First-principles data

formula	symmetry	theory	hole effective mass (harmonic mean over directions) [m₀]
Mg2Zn3O5	R3m	OFR2	0.819